We ran r2SCAN on LaAu<sub>2</sub>Ge<sub>2</sub> [I4/mmm] and found that its average DOS within approximately ±0.2 eV of the Fermi level is 0.275 states/eV per atom, its polarization-averaged intraband plasma energy is 4.928 eV, its ħω_p,ab is 4.742 eV, its c-axis Drude plasma frequency is 5.279 eV, its (ρλ)_avg over directions is 17.48 10⁻¹⁶ Ω m² and its ab-plane ρ × λ is 19.23 10⁻¹⁶ Ω m².

When Fe<sub>2</sub>CoPtNi<sub>2</sub> [P4mm] (biaxially strained by -1.6% in the (110) plane) is calculated with HSE06 (remark: doubtful: it relaxed to a cell whose proportions differ from the given one's by over 8%), the average DOS within approximately ±0.2 eV of the Fermi level is 0.312 states/eV per atom, the spin polarization ratio near the Fermi energy is -30.97 %, the highest spin moment of any atom is 3.448 μB and the direction-averaged in-plane stress σ<sub>ip</sub> (positive for tension) is -0.078 GPa.

We ran LDA on LaCuAl<sub>2</sub>Ga [I4mm] (biaxially strained by +3% in the (001) plane) and found that its average DOS within approximately ±0.2 eV of the Fermi level is 0.290 states/eV per atom, its energy relative to the unstrained structure is 13.38 meV/atom and its direction-averaged in-plane stress σ<sub>ip</sub> (positive for tension) is 3.890 GPa.

We ran MS-PBEl on NbPt<sub>2</sub> [Immm] and found that its average DOS within approximately ±0.2 eV of the Fermi level is 0.504 states/eV per atom and its mean carrier speed at the Fermi energy is 6.475 10⁵ m/s.

When ZrTiSi [I4/mmm] (+2.4% (001) biaxial strain, out-of-plane dimension fixed) is calculated with PBEsol, the average DOS within approximately ±0.2 eV of the Fermi level is 1.019 states/eV per atom, the energy relative to the unstrained structure is 19.14 meV/atom and the direction-averaged in-plane stress σ<sub>ip</sub> (positive for tension) is 6.987 GPa.

We ran PBEsol on Mg<sub>3</sub>Au<sub>2</sub>Ag [P4/mmm] (lattice fixed to that of Mg<sub>3</sub>Ir<sub>2</sub>Ag) and found that its average DOS within approximately ±0.2 eV of the Fermi level is 0.250 states/eV per atom, its polarization-averaged intraband plasma energy is 8.318 eV, its ħω_p,ab is 8.508 eV, its c-axis Drude plasma frequency is 7.922 eV, its (ρλ)_avg over directions is 9.310 10⁻¹⁶ Ω m² and its ab-plane ρ × λ is 8.909 10⁻¹⁶ Ω m².

When NiAs-type ScTe [P63/mmc] (-2% uniaxial strain along [1-100]) is calculated with AM05, the average DOS within approximately ±0.2 eV of the Fermi level is 0.830 states/eV per atom and the mean carrier speed at the Fermi energy is 3.052 10⁵ m/s.

When MgCd<sub>3</sub> [I4/mmm] (lattice fixed to that of MgAg<sub>3</sub>) is calculated with r2SCAN, the average DOS within approximately ±0.2 eV of the Fermi level is 0.304 states/eV per atom, the mean carrier speed at the Fermi energy is 11.70 10⁵ m/s, the polarization-averaged intraband plasma energy is 9.011 eV, the ħω_p,ab is 9.065 eV, the c-axis Drude plasma frequency is 8.900 eV and the (ρλ)_avg over directions is 8.713 10⁻¹⁶ Ω m².

We ran PBEsol on Sr2MgAg [P4mm] and found that its average DOS within approximately ±0.2 eV of the Fermi level is 0.535 states/eV per atom, its mean carrier speed at the Fermi energy is 4.737 10⁵ m/s, its arithmetic mean of the Voigt and Reuss shear moduli is 14.08 GPa, its aggregate Young's modulus Y (VRH) is 35.38 GPa, its elastic tensor component C<sub>11</sub> is 42.87 GPa and its elastic tensor component C<sub>12</sub> is 13.91 GPa.

When TaNb<sub>6</sub>Ag [Pm-3] is calculated with r2SCAN+SOC (remark: doubtful: the average over energy may be far from the value at the Fermi level itself, and can even change the other way), the average DOS within approximately ±0.2 eV of the Fermi level is 1.312 states/eV per atom.

When IrNi<sub>5</sub> [Cmmm] (-2.25% (010) biaxial strain, out-of-plane dimension fixed) is calculated with HSE06 (remark: doubtful: the cell isn't fully relaxed), the average DOS within approximately ±0.2 eV of the Fermi level is 0.264 states/eV per atom, the spin polarization ratio near the Fermi energy is -14.00 %, the highest spin moment of any atom is 1.040 μB, the energy relative to the unstrained structure is 15.01 meV/atom and the direction-averaged in-plane stress σ<sub>ip</sub> (positive for tension) is -9.775 GPa.

When Cs2HgI [Cmcm] is calculated with BEEF-vdW (remark: doubtful), the average DOS within approximately ±0.2 eV of the Fermi level is 0.522 states/eV per atom.

When ZnPd<sub>2</sub>Cu [Fm-3m] (biaxially strained by +1.6% in the (110) plane) is calculated with HSE03, the average DOS within approximately ±0.2 eV of the Fermi level is 0.132 states/eV per atom, the energy relative to the unstrained structure is 5.383 meV/atom and the direction-averaged in-plane stress σ<sub>ip</sub> (positive for tension) is 3.794 GPa.

We ran rVV10 on Ni<sub>2</sub>In<sub>2</sub>SnSb [P-4m2] (lattice fixed to that of Au<sub>2</sub>In<sub>2</sub>SnSb) and found that its average DOS within approximately ±0.2 eV of the Fermi level is 0.647 states/eV per atom.

When SrZn<sub>3</sub>Ag<sub>2</sub> [P6/mmm] (lattice fixed to that of SrAu<sub>3</sub>Ag<sub>2</sub>) is calculated with r2SCAN, the average DOS within approximately ±0.2 eV of the Fermi level is 0.447 states/eV per atom, the polarization-averaged intraband plasma energy is 6.361 eV, the ħω_p,ab is 6.050 eV, the c-axis Drude plasma frequency is 6.941 eV, the (ρλ)_avg over directions is 11.99 10⁻¹⁶ Ω m² and the ab-plane ρ × λ is 12.52 10⁻¹⁶ Ω m².

When RhIn<sub>2</sub> [P4/mmm] is calculated with r2SCAN-L (remark: doubtful), the average DOS within approximately ±0.2 eV of the Fermi level is 0.507 states/eV per atom.

When SnGe<sub>7</sub> [I-42m] is calculated with WC, the average DOS within approximately ±0.2 eV of the Fermi level is 0.035 states/eV per atom.

When WTi2ZrC4 [R3m] is calculated with HSE06, the average DOS within approximately ±0.2 eV of the Fermi level is 0.170 states/eV per atom.

When WRu3Al2 [P4/mmm] is calculated with vdW-DF3-opt1, the average DOS within approximately ±0.2 eV of the Fermi level is 0.544 states/eV per atom.

When FeRhCo<sub>4</sub> [Amm2] is calculated with PBEsol, the average DOS within approximately ±0.2 eV of the Fermi level is 1.304 states/eV per atom, the spin polarization ratio near the Fermi energy is -16.91 %, the arithmetic mean of the Voigt and Reuss shear moduli is 94.47 GPa, the aggregate Young's modulus Y (VRH) is 246.7 GPa, the highest spin moment of any atom is 2.578 μB and the Voigt-Reuss-Hill Poisson ratio ν<sub>VRH</sub> is 0.305.

When LaCoZn [P-6m2] is calculated with HSE06 (remark: doubtful: a missing or small moment may come from starting with too little spin, or none), the average DOS within approximately ±0.2 eV of the Fermi level is 0.611 states/eV per atom and the mean carrier speed at the Fermi energy is 3.717 10⁵ m/s.

When W<sub>2</sub>V<sub>2</sub>CN<sub>3</sub> [Pm] is calculated with BLYP, the average DOS within approximately ±0.2 eV of the Fermi level is 0.431 states/eV per atom.

When Mg<sub>4</sub>HfAg [P4/mmm] is calculated with r2SCAN+rVV10 (remark: doubtful: it relaxed to a cell whose proportions differ from the given one's by over 8%), the average DOS within approximately ±0.2 eV of the Fermi level is 0.462 states/eV per atom.

When BaPdGe<sub>3</sub> [I4mm] (-3% axial strain in the [110] direction) is calculated with LDA, the average DOS within approximately ±0.2 eV of the Fermi level is 0.352 states/eV per atom, the energy relative to the unstrained structure is 6.224 meV/atom and the σ (uniaxial, tension positive) is -3.279 GPa.